Simulation summary

r2SCAN meta-GGA gives Fe2Co4Pt9Al [P4/mmm] a density ρ of 15.86 g/cm^3, a ΔE vs. competing phases of 40 meV/atom, an energy of cohesion of 5.51 eV/atom and an electronic DOS g(E_F) of 0.41 per eV per atom.

r2SCAN meta-GGA gives Mg7MnInGa7Al8O32 [P1] an E_f of -2.77 eV/atom.

r2SCAN meta-GGA gives AuInO2 [C2/m] an E_f of -1.16 eV/atom.

HSE06+D3 predicts that W4Sb(N2)(N3)23 [P1] has a calculated electronic band gap of 1.20 eV.

r2SCAN meta-GGA predicts that Pd3Te2 [Cmcm] has a bulk modulus of 115 GPa.

r²SCAN+rVV10 predicts that Hf2GaAs3 [P-4m2] has a bulk modulus of 123 GPa.

r²SCAN+rVV10 gives CsTlBr4 [P21/c] a calculated electronic band gap of 2.10 eV.

derived from HSE06, and from the study of self-trapping (r²SCAN+rVV10, with the carrier's self-interaction removed), with any spin-orbit correction gives K2C2O4 [Pbam] a calculated bandgap with any SOC correction, minus the depth of the hole polaron level of 1.24 eV.

r²SCAN+rVV10 gives HgCd2SeS2 [Cmc21] a calculated electronic band gap of 0.81 eV.

r2SCAN meta-GGA gives Li7Sr4CuSi4O16 [P-4] an E_f of -2.79 eV/atom.

r²SCAN+rVV10 predicts that ordered Mg0.25Cd0.25Zn0.5S [I-4] has an E_f of -1.08 eV/atom.

HSE06+D3 gives B15AsN16 [C2/m] a net magnetic moment μ of 0.00 Bohr magnetons per atom.

r2SCAN meta-GGA gives the (11-20) surface of Co2RuAl3 [P-3m1] (no spin) a surface formation energy of 2.56 J/m².

r2SCAN meta-GGA predicts that Hf9Ga2C6 [P-31m] has an E_f of -0.86 eV/atom.

learned potential, on a structure that it relaxed and DFT didn't gives the (011) surface of Ru7RhGe12 [P21212] a machine-learning force field (MLFF) adsorption energy ΔE_ads of H at a geometry relaxed only with the MLFF of -0.75 eV, a machine-learning force field (MLFF) adsorption energy ΔE_ads of S at a geometry relaxed only with the MLFF of -1.49 eV and a MLIP-predicted adsorption energy difference (H minus S) at the MLIP-optimized geometry without DFT reoptimization of 0.74 eV.

HSE06 hybrid DFT predicts that Sr2Si3O8 [P21/c] has a calculated direct band gap of 6.16 eV.